## NiHfSi (space group F-43m)
rSCAN results
orientationally averaged effective hole mass (harmonic average): 0.625 m_e

## ordered Zr0.5Hf0.5O2 (space group I-4m2), lattice fixed to that of ZrTiO4
PBEsol results
remark: doubtful
orientationally averaged effective hole mass (harmonic average): 1.011 m_e

## ordered Sc0.5In0.5N (space group P4/mmm)
PBE results
remark: doubtful
orientationally averaged effective hole mass (harmonic average): 0.545 m_e

## GeC3O8 (space group C2), +2% uniaxial strain along [100]
r²SCAN results
orientationally averaged effective hole mass (harmonic average): 2.041 m_e
energy relative to the unstrained structure: 1.347 meV atom⁻¹
uniaxial stress (tension positive): 2.818 GPa

## Ti3SiO8 (space group P2/m), -1.2% biaxial strain in the (001) plane
PBEsol results
orientationally averaged effective hole mass (harmonic average): 2.407 m_e
energy relative to the unstrained structure: 3.258 meV atom⁻¹
direction-averaged in-plane stress σ_ip (positive for tension): -4.177 GPa

## wurtzite SiC, -1% axial strain in the [0001] direction
rSCAN results
orientationally averaged effective hole mass (harmonic average): 0.584 m_e
observed: SiC (6H, P63mc): hole mass 1 m_e (p-type, Hall measurements)

## WMoO4 (space group Cm), at 3 GPa
PBE+D3(BJ) results
orientationally averaged effective hole mass (harmonic average): 0.434 m_e

## TiPbI6 (space group R3)
PBE+D3(BJ) results
orientationally averaged effective hole mass (harmonic average): 0.658 m_e
Voigt–Reuss–Hill shear modulus: 7.47 GPa
polycrystalline Young's modulus (Hill): 18.74 GPa
C11: 24.18 GPa
C12: 9.13 GPa

## ScTaO4 (space group P-4m2)
LDA (VWN) results
orientationally averaged effective hole mass (harmonic average): 1.199 m_e

## Pt3AlAgO8 (space group R3m), +2% equibiaxial strain in (0001)
PBE results
remark: doubtful
orientationally averaged effective hole mass (harmonic average): 4.410 m_e

## TiSiO4 (space group Cmmm)
PBE results
orientationally averaged effective hole mass (harmonic average): 1.898 m_e
Voigt–Reuss–Hill shear modulus: 144.5 GPa
polycrystalline Young's modulus (Hill): 359.9 GPa

## ZrAl2SrO6 (space group R32), at 16 GPa
PBEsol results
remark: doubtful
orientationally averaged effective hole mass (harmonic average): 1.044 m_e

## TiZnLi2O4 (space group P-6m2)
r²SCAN results
remark: doubtful
orientationally averaged effective hole mass (harmonic average): 0.976 m_e

## ThO2 (space group Fm-3m), +2% biaxial strain in (001), no Poisson relaxation
r²SCAN results
remark: doubtful
orientationally averaged effective hole mass (harmonic average): 1.298 m_e

## LaRbS2 (space group R-3m), uniaxial [0001] strain of +1.6%, laterally clamped
r²SCAN results
orientationally averaged effective hole mass (harmonic average): 0.754 m_e

## ordered Ge0.5Si0.5O2 (space group P21), -3.6% equibiaxial strain in (100)
PBE results
remark: doubtful
orientationally averaged effective hole mass (harmonic average): 2.742 m_e

## Ge8S2Se5Te (space group Pm)
rev-vdW-DF2 results
orientationally averaged effective hole mass (harmonic average): 0.409 m_e

## ordered CsSn0.5Ge0.5I3 (space group P4/m)
r²SCAN results
remark: doubtful: the gap is so narrow that the bands may be inverted
orientationally averaged effective hole mass (harmonic average): 0.048 m_e

## Ca2BiNbO6 (space group Pmm2)
revTPSS results
remark: doubtful
orientationally averaged effective hole mass (harmonic average): 1.156 m_e

## PbBaSi2O6 (space group Amm2)
SCAN results
remark: doubtful
orientationally averaged effective hole mass (harmonic average): 1.061 m_e

## NbAlO4 (space group P-4m2)
revPBE results
remark: doubtful
orientationally averaged effective hole mass (harmonic average): 1.069 m_e

## Ca2NH (space group P-6m2), at 6 GPa
LAK results
orientationally averaged effective hole mass (harmonic average): 1.410 m_e

## SrHfO3 (space group P4/mbm)
LDA results
orientationally averaged effective hole mass (harmonic average): 1.189 m_e

## HfGeSi2O8 (space group Pmmm)
revTPSS results
orientationally averaged effective hole mass (harmonic average): 1.646 m_e

## GeF2 (space group Pnma), -1.5% equibiaxial strain in (001)
PBE+D3(BJ) results
remark: doubtful
orientationally averaged effective hole mass (harmonic average): 3.570 m_e

## AlSc5N6 (space group R32)
LDA results
orientationally averaged effective hole mass (harmonic average): 0.379 m_e

## BAlAsBi (space group R3m)
MS2 results
orientationally averaged effective hole mass (harmonic average): 0.118 m_e

## WMo3S8 (space group P-6m2)
PBE results
orientationally averaged effective hole mass (harmonic average): 0.691 m_e

## HfTi3O8 (space group Cm), +3.6% biaxial strain in the (001) plane
PBE results
orientationally averaged effective hole mass (harmonic average): 1.433 m_e

## ordered ScGa0.5Al0.5O3 (space group R3)
PBEsol results
orientationally averaged effective hole mass (harmonic average): 1.584 m_e

## ordered Hg0.25Zn0.75Se0.5Te0.5 (space group Pmm2), +1.5% axial strain in the [100] direction
PBEsol results
orientationally averaged effective hole mass (harmonic average): 0.096 m_e
energy relative to the unstrained structure: 1.029 meV atom⁻¹
uniaxial stress (tension positive): 0.877 GPa

## Ti2LuCsO6 (space group Amm2), at 6 GPa
AM05 results
orientationally averaged effective hole mass (harmonic average): 1.374 m_e